Within r2SCAN+rVV10, MgPd (110) on top of phosphorus pentoxide (100) is found to have a shortest nearest-neighbour distance across the interface of 2.18 Å and an interfacial dipole energy of 0.37 eV. Within r2SCAN+rVV10, chromium antimonide (10-10) on top of molybdenum (100) is found to have an interface separation energy of 3.36 J m⁻², a shortest nearest-neighbour distance across the interface of 2.65 Å and a ΔΦ (CrSb relative to Mo) of 1.01 eV. Within r2SCAN with HSE06 band edges, the α-Ga2O3 (0001)–titanium interface (remark: this method failed its lab check) is found to have a Schottky barrier height for electrons of -0.55 eV and a Schottky barrier height for holes of 5.18 eV. Within HSE06, the AlAs/GaAs(001) heterojunction with an interfacial Te_As defect (1.56×10¹⁴ per cm²) is found to have a segregation energy from bulk GaAs of 0.02 eV, a segregation energy from bulk AlAs of 0.03 eV and an impurity energy difference (AlAs bulk minus GaAs bulk) of -0.01 eV. Within r2SCAN, Li as an interstitial at the interface of Si on Si0.75Ge0.25(001) (1.66×10¹⁴ per cm²) (remark: the alloy is an ordered stand-in) is found to have a segregation energy from bulk Si0.75Ge0.25 of 0.00 eV, a ΔE_seg (bulk Si → interface) of -0.05 eV and an energy of transfer from bulk Si0.75Ge0.25 to bulk silicon of 0.06 eV. Within r2SCAN+rVV10, the bismuth (01-12)/1L gallium(II) sulfide junction is found to have an unrelaxed W_sep of 0.261 J m⁻², a monolayer–substrate separation of 3.473 Å, a WF of the contact of 4.137 eV and an E_vac(with sheet) − E_vac(without sheet) of 0.022 eV. Within r2SCAN+rVV10 with HSE06 band edges, zirconium carbide (100) deposited on potassium antimonide (0001) (remark: this method failed a lab check: a barrier's change between two metals on one substrate) is found to have a Schottky barrier height for electrons of 0.63 eV and a Schottky barrier height for holes of 0.24 eV. Within HSE06, P substituting for Si at the TiC(111)/4H-SiC(000-1) interface (3.05×10¹⁴ per cm²) (remark: a nearly equal site gives another shift; an idealized interface; the same calculation in r2SCAN failed its lab check on Si and Ge) is found to have an energy cost of moving the impurity from the main interface site to an Si site deep inside the 4H polytype of SiC of 0.18 eV, a ΔE(X_Si, 4th atomic layer of 4H-SiC) vs. main interface site of 0.04 eV and an E(X_Si, second atomic layer, 4H-SiC) − E(main interface site) of 0.00 eV. cesium (110) on top of lithium zinc phosphide (110) was studied in r2SCAN+rVV10, where its shortest nearest-neighbour distance across the interface equals 3.29 Å and its interfacial dipole energy equals -1.69 eV. the silicon (100)–zirconium tritelluride interface was studied in r2SCAN, where its interfacial energy equals 0.64 J m⁻². silver indium sulfide (103) on top of copper gallium diselenide (103), coincidence cell 3 was studied in r2SCAN+rVV10, where its interface separation work (W_sep) equals 1.63 J m⁻², its smallest atom-to-atom distance between the two slabs equals 2.25 Å and its dipole at the interface equals 0.53 eV. niobium diboride (0001) deposited on 6H silicon carbide (0001)B was studied in r2SCAN+rVV10 with HSE06 band edges (remark: this method failed a lab check: a barrier's change between two metals on one substrate), where its Schottky barrier height for electrons equals 0.58 eV and its Schottky barrier height for holes equals 2.33 eV. Within HSE06, zinc silicon arsenide (110)/copper(I) bromide (110) (remark: this method missed its lab check) is found to have a valence band step from CuBr to ZnSiAs2 of 0.36 eV and a conduction band step from CuBr to ZnSiAs2 of -0.13 eV. C-doped ScSi(010)/Si(001) interface (C on Si site) (1.69×10¹⁴ per cm²) was studied in HSE06 (remark: another sort of site lies lower; the Fermi level reaches a band edge; a lone dopant may differ; an idealized interface; the same calculation in r2SCAN failed its lab check), where its electron Schottky barrier height equals 0.31 eV and its hole barrier height equals 0.84 eV. silicon ditelluride (10-10) on top of tantalum trisulfide (10-1) was studied in r2SCAN+rVV10, where its interface separation energy equals 0.12 J m⁻², its shortest nearest-neighbour distance across the interface equals 3.50 Å and its ΔΦ (SiTe2 relative to TaS3) equals -0.17 eV. technetium (0001) on top of Zr2N2S (0001) was studied in r2SCAN+rVV10 (remark: this method failed a lab check: work of separation), where its interface separation energy equals 2.73 J m⁻².